Task: estimate the DFT-PBEsol result for Sn$_6$O (space group P$\bar{3}$1m) (2 GPa).
Answer: cell volume per atom 22.8 A^3/atom

Q: What does DFT (r2SCAN) give for MoP (space group I41md)?
A: The DOS within ~0.2 eV of E$_F$ is 0.563 states/eV per atom and the Fermi-surface average of v$_F$ is 4.219 10⁵ m/s.

Q: What does PET-OMat-S (machine-learned potential) give for BiAlO$_3$ (space group P6$_3$/mmc)?
A: The lowest q = 0 optical phonon frequency ν$_{opt}$ (minus sign if imaginary) is 54.95 1/cm.

Q: What does DFT-PBEsol give for ordered CdTe$_{0.75}$S$_{0.25}$ (space group Cm)?
A: The hole conductivity effective mass (directional harmonic mean) is 0.140 m₀.